| formula | symmetry | system | functional | remark | result |
|---|---|---|---|---|---|
| nickel monoaluminide (NiAl) | Pm-3m, cubic | under [211] uniaxial tensile stress | r²SCAN | - | shortest Ni-Ni distance (among the unstrained crystal's neighbours, at the highest stress) 2.64 Å; longest Ni-Ni distance (among the unstrained crystal's neighbours, at the highest stress) 3.60 Å; shortest Al-Al distance (among the unstrained crystal's neighbours, at the highest stress) 2.64 Å; longest Al-Al distance (among the unstrained crystal's neighbours, at the highest stress) 3.60 Å; shortest Ni-Al distance (among the unstrained crystal's neighbours, at the highest stress) 2.51 Å; longest Ni-Al distance (among the unstrained crystal's neighbours, at the highest stress) 2.79 Å |
| Σ9 (111)/(-1-15)[1-10] asymmetric tilt grain boundary in fluorite NiSi2 | - | - | r²SCAN | a lower structure may exist | shortest Ni-Ni distance 2.45 Å; shortest Ni-Si distance 2.15 Å; shortest Si-Si distance 2.34 Å |